{"compound": "Zr5In", "space_group": "P-62m", "method": "GGA-PBEsol", "resistivity–mean free path product in the basal plane [10⁻¹⁶ Ω m²]": 22.35, "ρ × λ parallel to the c axis [10⁻¹⁶ Ω m²]": 20.32, "isotropic Poisson ratio (VRH)": 0.303, "longitudinal wave velocity of the polycrystalline aggregate [km/s]": 4.784, "polycrystalline transverse sound velocity [km/s]": 2.544, "θ_D from the mean sound velocity [K]": 301.6}
{"compound": "Ba2Ir", "space_group": "P63mc", "method": "GGA-PBEsol", "resistivity–mean free path product in the basal plane [10⁻¹⁶ Ω m²]": 32.59, "ρ × λ parallel to the c axis [10⁻¹⁶ Ω m²]": 21.88, "isotropic Poisson ratio (VRH)": 0.290, "longitudinal wave velocity of the polycrystalline aggregate [km/s]": 1.772, "polycrystalline transverse sound velocity [km/s]": 0.964, "θ_D from the mean sound velocity [K]": 93.39}
{"compound": "RhPd", "space_group": "R-3m", "method": "GGA-PBEsol", "resistivity–mean free path product in the basal plane [10⁻¹⁶ Ω m²]": 4.037, "ρ × λ parallel to the c axis [10⁻¹⁶ Ω m²]": 3.878}
{"compound": "BaYTe2", "space_group": "P4/mmm", "method": "r²SCAN", "resistivity–mean free path product in the basal plane [10⁻¹⁶ Ω m²]": 23.08, "ρ × λ parallel to the c axis [10⁻¹⁶ Ω m²]": 25.16}
{"compound": "LuCd2", "space_group": "P6/mmm", "method": "GGA-PBEsol", "resistivity–mean free path product in the basal plane [10⁻¹⁶ Ω m²]": 12.84, "ρ × λ parallel to the c axis [10⁻¹⁶ Ω m²]": 7.220}
{"compound": "SrCaLa2Rh", "space_group": "P4/mmm", "method": "GGA-PBEsol", "resistivity–mean free path product in the basal plane [10⁻¹⁶ Ω m²]": 20.53, "ρ × λ parallel to the c axis [10⁻¹⁶ Ω m²]": 28.84, "isotropic Poisson ratio (VRH)": 0.290, "longitudinal wave velocity of the polycrystalline aggregate [km/s]": 3.516, "polycrystalline transverse sound velocity [km/s]": 1.911, "θ_D from the mean sound velocity [K]": 192.1}
{"compound": "Sr2Al3Sn", "space_group": "R-3m", "method": "GGA-PBEsol", "resistivity–mean free path product in the basal plane [10⁻¹⁶ Ω m²]": 16.28, "ρ × λ parallel to the c axis [10⁻¹⁶ Ω m²]": 14.50, "isotropic Poisson ratio (VRH)": 0.215, "longitudinal wave velocity of the polycrystalline aggregate [km/s]": 4.754, "polycrystalline transverse sound velocity [km/s]": 2.865, "θ_D from the mean sound velocity [K]": 326.7}
{"compound": "TiVN", "space_group": "P4/mmm", "system": "on the lattice of TiTaN", "method": "GGA-PBEsol", "resistivity–mean free path product in the basal plane [10⁻¹⁶ Ω m²]": 18.58, "ρ × λ parallel to the c axis [10⁻¹⁶ Ω m²]": 18.18}
{"compound": "HfZr2", "space_group": "P6/mmm", "method": "r²SCAN", "resistivity–mean free path product in the basal plane [10⁻¹⁶ Ω m²]": 15.51, "ρ × λ parallel to the c axis [10⁻¹⁶ Ω m²]": 14.77}
{"compound": "Ta2GaC", "space_group": "R3m", "method": "r²SCAN", "resistivity–mean free path product in the basal plane [10⁻¹⁶ Ω m²]": 9.701, "ρ × λ parallel to the c axis [10⁻¹⁶ Ω m²]": 43.38}
{"compound": "TaIrRhAl", "space_group": "I-4m2", "method": "r²SCAN", "resistivity–mean free path product in the basal plane [10⁻¹⁶ Ω m²]": 53.29, "ρ × λ parallel to the c axis [10⁻¹⁶ Ω m²]": 16.52}
{"compound": "ZrAu", "space_group": "P4/mmm", "method": "GGA-PBEsol", "resistivity–mean free path product in the basal plane [10⁻¹⁶ Ω m²]": 5.521, "ρ × λ parallel to the c axis [10⁻¹⁶ Ω m²]": 7.899}
{"compound": "bcc Ta", "system": "ε_[111] = -1.2%, uniaxial", "method": "WC", "resistivity–mean free path product in the basal plane [10⁻¹⁶ Ω m²]": 4.191, "ρ × λ parallel to the c axis [10⁻¹⁶ Ω m²]": 4.236}
{"compound": "Hf2GaN", "space_group": "R3m", "system": "at 5 GPa", "method": "r²SCAN", "resistivity–mean free path product in the basal plane [10⁻¹⁶ Ω m²]": 13.41, "ρ × λ parallel to the c axis [10⁻¹⁶ Ω m²]": 22.98}
{"compound": "CuNiGaAl", "space_group": "P4mm", "method": "r²SCAN", "resistivity–mean free path product in the basal plane [10⁻¹⁶ Ω m²]": 9.613, "ρ × λ parallel to the c axis [10⁻¹⁶ Ω m²]": 12.76}
{"compound": "TiVGe", "space_group": "I4/mmm", "method": "GGA-PBEsol", "resistivity–mean free path product in the basal plane [10⁻¹⁶ Ω m²]": 13.22, "ρ × λ parallel to the c axis [10⁻¹⁶ Ω m²]": 15.64, "isotropic Poisson ratio (VRH)": 0.327}
{"compound": "RhAl", "space_group": "P4/mmm", "method": "GGA-PBEsol", "resistivity–mean free path product in the basal plane [10⁻¹⁶ Ω m²]": 17.08, "ρ × λ parallel to the c axis [10⁻¹⁶ Ω m²]": 16.90}
{"compound": "TaAu3", "space_group": "P-6m2", "method": "r²SCAN", "resistivity–mean free path product in the basal plane [10⁻¹⁶ Ω m²]": 10.41, "ρ × λ parallel to the c axis [10⁻¹⁶ Ω m²]": 14.21, "relative total energy (P4/mmm phase taken as zero) [meV per atom]": 61.15}
{"compound": "MgAgZn2", "space_group": "P4/mmm", "system": "in the unit cell of MgPdZn2", "method": "r²SCAN", "remark": "doubtful", "resistivity–mean free path product in the basal plane [10⁻¹⁶ Ω m²]": 7.930}
{"compound": "Hf2PdN", "space_group": "R3m", "method": "r²SCAN", "resistivity–mean free path product in the basal plane [10⁻¹⁶ Ω m²]": 12.56, "ρ × λ parallel to the c axis [10⁻¹⁶ Ω m²]": 42.64}
{"compound": "Sc2SbS", "space_group": "R-3m", "method": "r²SCAN", "resistivity–mean free path product in the basal plane [10⁻¹⁶ Ω m²]": 14.62, "ρ × λ parallel to the c axis [10⁻¹⁶ Ω m²]": 27.28}
{"compound": "Sc2SeP", "space_group": "R-3m", "method": "r²SCAN", "resistivity–mean free path product in the basal plane [10⁻¹⁶ Ω m²]": 13.19}
{"compound": "Zr3MoAu2", "space_group": "P4/mmm", "method": "GGA-PBEsol", "resistivity–mean free path product in the basal plane [10⁻¹⁶ Ω m²]": 10.11, "ρ × λ parallel to the c axis [10⁻¹⁶ Ω m²]": 14.46, "isotropic Poisson ratio (VRH)": 0.382, "longitudinal wave velocity of the polycrystalline aggregate [km/s]": 4.266, "polycrystalline transverse sound velocity [km/s]": 1.862, "θ_D from the mean sound velocity [K]": 234.9}
{"compound": "ScIn2", "space_group": "P6/mmm", "method": "r²SCAN", "resistivity–mean free path product in the basal plane [10⁻¹⁶ Ω m²]": 21.03, "ρ × λ parallel to the c axis [10⁻¹⁶ Ω m²]": 12.72}